First-principles data

* Ge2S2SeSn2Te (Pm), Pm configuration, 44% heteroatomic pairs: WC (remark: doubtful: it includes the strain energy of another functional's geometry) energy difference ΔE with respect to the Pm arrangement having 67% dissimilar-atom pairs -2.378 meV/atom
* half-Heusler zirconium nickel tin (F-43m), (001)-plane biaxial strain: -1%: DFT-LDA (remark: without LO-TO splitting) maximum zone-center phonon frequency (no LO-TO splitting) 239 cm⁻¹
* HfMoN3Zr (Imm2): DFT (PBEsol) average DOS within approximately ±0.2 eV of the Fermi level 0.387 states/eV per atom
* Heusler Co2GeMn: DFT (PBE) mean atomic volume 11.8 Å^3/atom
* SnSi4C5 (P3m1): DFT (PBEsol) E_f 0.04 eV atom⁻¹
* LiNbO3-type zinc metagermanate (R3c), (0001)-plane biaxial strain: -2%: PBE+D3 electron effective mass m* 0.21 m0
* NdPd2Si2 (I4/mmm): DFT (PBEsol) total magnetic moment per atom 0.67 μB/atom
* zinc-blende InP (F-43m), +0.5% biaxial strain in the (001) plane: PBEsol+D3(BJ) strain energy per atom 0.344 meV/atom, mean in-plane normal stress in the tension-positive convention 0.432 GPa
* TaAl3 (I4/mmm): MACE-MPA-0 (machine-learned potential) mean atomic volume 15.6 Å^3/atom
* Ba3O9Ti2Zr (Amm2): r2SCAN meta-GGA (remark: doubtful: it includes the strain energy of another functional's geometry) E_f -3.44 eV atom⁻¹
* GeO8Si3 (Pmmm), -1% uniaxial deformation along [001]: SCAN hole eff. mass (directional harmonic avg.) 1.264 m0
* Ba4O12SbScTa2 (P4/mmm), +2% uniaxial deformation along [110], cell otherwise fixed: r2SCAN meta-GGA average DOS within approximately ±0.4 eV of the Fermi level 0.122 states/eV per atom
* MgZnAl4O8 (Cm), -0.75% biaxial strain in the (001) plane: r2SCAN meta-GGA electron effective mass m* 0.38 m0
* delta′-NbN (P63/mmc), +1.6% uniaxial strain along [1-100]: DFT (PBEsol) average DOS within approximately ±0.2 eV of the Fermi level 0.300 states/eV per atom, ⟨v_F⟩ 4.219 10⁵ m/s, strain energy per atom 2.485 meV/atom, tension-positive uniaxial stress 5.322 GPa
* RbCdF3 (rubidium cadmium fluoride) (Pm-3m): HSE06@PBE theoretical electronic band gap 5.08 eV
* MgAl2H8, sheet, +1.5% biaxial strain in its plane: LAK ionization energy 8.21 eV